| crystal | symmetry | case | theory | remark | result |
|---|---|---|---|---|---|
| glassy Al2O3 | - | reaction Al-O + NH3 → Al-NH2 + H-O of one molecule with one Al-O bond, single typical site: bond length 1.82 Å, Al under attack with 5 O neighbors, departing O with 3 Al neighbors and angles to the bond of 118° and 132° | r2SCAN on r2SCAN+rVV10 geometries | barely checked against measurements; a learned potential made the glass; other bonds change too; probably about 0.2 eV too low, to judge by coupled cluster on molecules; the search is unsure in glasses with a metal; the attacked bond doesn't fully break | energy of the transition state with respect to the separated reactants (free molecule and glass) 2.78 eV |
| 4H-SiC | P63mc | Si_C–H_i center, 4H polytype, charge -1, Cs symmetry, local vibrational mode: the 2nd highest of 3 | PBEsol at r2SCAN's lattice | - | ν_harm 1424 cm⁻¹ |
| CrB-type NbB | - | (100) surface orientation, [001] transport direction, no grain boundaries, purely diffuse surface scattering | r2SCAN + a Boltzmann size-effect model | not checked against measurements; its bulk resistivity comes from a calculation that missed its lab check | electrical resistivity at T = 295 K for a square cross-section interconnect line with 5 nm width 33.6 μΩ-cm; electrical resistivity at T = 295 K for a square cross-section interconnect line with 10 nm width 21.0 μΩ-cm; electrical resistivity at T = 295 K for a square cross-section interconnect line with 20 nm width 14.5 μΩ-cm |
| pristine Cu(111) | - | reaction [C5HF6O2]* + HfCp(NMe2)3 → NMe2* + [C5HF6O2]Hf(C5H5)(NMe2)2* (HfCp(NMe2)3 = (cyclopentadienyl)tris(dimethylamido)hafnium) at a full inhibitor layer of hexafluoroacetylacetone (enol) (bound by Hhfac → C5HO2F6* + ½ H2; 2.7 per nm²), less one molecule per cell,, surface cell area 1.48 nm² | optB88-vdW//r2SCAN+rVV10 | not checked against measurements | ΔE‡ relative to the separated reactants 0.33 eV; reaction barrier from the adsorbed state 1.76 eV; ΔE_rxn (separated reactants → adsorbed products) -0.34 eV |
| the gas-phase dissociative ionization e⁻ + RuEt(CO) → RuEt⁺ (rearranged) + CO + 2 e⁻ | - | - | PBE0-D3(BJ)//ωB97X-D3(BJ) | not checked against measurements | thermochemical threshold at 0 K 9.15 eV |
| peroxide-type STH defect (q = +2) in a-InGaZnO (In/Ga/Zn = 5/1/3) | - | in a few-Å radius around a VBM O site, initial first shell: 1 Zn at 1.89 Å and 3 In at 2.07, 2.24, 2.24 Å | hybrid DFT (HSE06) | a learned potential made the glass; not checked against measurements, and a related check on crystals missed; one site in one model | (+2/0) thermodynamic transition level below the conduction band edge 1.27 eV; (+2/0) thermodynamic transition level above the valence band edge 0.65 eV |
| pristine Ru(0001) | - | TiCl4 adsorbed on a full inhibitor layer of acetylacetone (enol) (bound by Hacac → C5H7O2* + ½ H2; 2.5 per nm²), 1.57 nm² supercell, gas pressure 10 Pa | transition-state theory on optB88-vdW//r2SCAN+rVV10 | not checked against measurements; with estimated vibrations | base-10 logarithm of the equilibrium fractional coverage of the intact adsorbate at 250 °C, without reactions -4.8 |
| adsorbate-free monoclinic ZrO2(-111) surface | - | ordered monolayer of the phosphonic acid C4H11O3P (R-PO(OH)2 → RPO3H* + H*, R = butyl, H* on a surface anion) | BEEF-vdW on rev-vdW-DF2 geometries | this kind of calculation missed its lab check; at one density or more, a proton has passed between the heads, so the equation gives their average form; at one density or more, protons moved, so the layer isn't quite the equation's product | preferred areal density based on per-molecule energy (2.25 versus 4.51) 2.25 molecules/nm² |
| Zr_ad on free-standing ML 2H-MoS2 | - | - | rev-vdW-DF2 | the same atoms are lower as another defect; not checked against measurements | binding energy of the free neutral atom to the sheet (positive if bound) 3.42 eV |
| amorphous InGaZnO4 with 6.9 OH per nm² | - | surface O atom (bonded to H and 2 Ga; 1.8 Å below the adsorbate-free surface's top heavy atom) beside reacted F2 (split into F (on Ga and Zn) and F (on Ga)), coverage 0.86 per nm² | PBEsol ΔSCF on r2SCAN+rVV10 geometries | its lab check passed, but had no case like this; one small patch, and a learned potential made the glass; the surface is metastable, as it has a lower form; other products may be lower | BE(O 1s) relative to E_vac of the surface prior to adsorption (single-line experimental calibration) 536.16 eV; XPS chemical shift of O 1s from the substrate component 1.51 eV |
| adsorbate-free monoclinic HfO2(-111) surface | - | ordered monolayer of the phosphonic acid C4H11O3P (R-PO(OH)2 → RPO3H* + H*, R = butyl, H* on a surface anion) | r2SCAN+rVV10 on rev-vdW-DF2 geometries | this kind of calculation missed its lab check; at one density or more, a proton has passed between the heads, so the equation gives their average form; at one density or more, protons moved, so the layer isn't quite the equation's product | preferred areal density based on per-molecule energy (2.29 versus 4.58) 2.29 molecules/nm² |
| elementary step SiH2N(CH3)2* + * → SiHN(CH3)2* + H* on tetragonal WSi2(112) with Si termination | - | - | harmonic transition-state theory on rev-vdW-DF2 | this method missed its lab check on barriers | log10 of the forward rate constant in s⁻¹ at 200 °C 8.1; log10 of the forward rate constant in s⁻¹ at 300 °C 9.0; log10 of the forward rate constant in s⁻¹ at 400 °C 9.6 |
| aqueous oxidation of the Si-H bond of Si(OH)-H on an edge of a ten-atom cage cut from silicon and capped with H, as on a (100) face (a cluster model of silicon) by peracetic acid | - | extra explicit H2O: 3, etchant: 1 mol/L, reaction type: multistep oxidation | ωB97M-V/SMD//B3LYP-D4 | this method missed its lab check | free energy of activation ΔG_act (25 °C, max. rise from reactants or any prior minimum) 96.2 kJ/mol; lg(k/s⁻¹) per bond from Eyring theory at 25 °C and c(etchant) = 1 mol/L -4.1; log10 k_Eyring (second order, per bond, k in L mol⁻¹ s⁻¹, dilute limit, 25 °C) -4.1 |
| OH-terminated amorphous SiO2 (4.1 OH nm⁻²) | - | reaction O-H* + LaCp3 → O-La(C5H5)2* + CpH (LaCp3 = tris(cyclopentadienyl)lanthanum), surface cell area 1.45 nm² | HSE06-D3(BJ)//r2SCAN+rVV10 | r2SCAN+rVV10 missed its lab check on barriers; one patch of a glass that a learned potential made; the slab has a lower form | reaction barrier from the adsorbed state 0.79 eV; ΔE‡ relative to the separated reactants -0.82 eV |
| P21/c Hf0.5Zr0.5O2 with 12.5% of the cations replaced by Gd, charge-balanced by O vacancies at 3.12% site concentration | - | epitaxial constraint: polar phase (111), biaxial strain +2%, orientation of lowest energy for this phase, 1 SQS, Hf14Zr14Gd4O62 | DFT (r2SCAN) | not checked against measurements; 4f levels left out | calculated band gap (counting any defect levels) 4.16 eV |
| reaction MoH2Cp2* + O* → MoH2(cyclo[CCHCHCHCH])(Cp)* + OH* on Mo(111) | - | - | RPBE//rev-vdW-DF2 | this method puts whole depositions too far uphill | energy of reaction with all species adsorbed separately -1.40 eV |